First-principles data

Formula & Space group & Functional & Calculated band gap [eV] \\
\hline
tetragonal YFeGa$_5$ & P4/mmm & HSE03 & 0.00 \\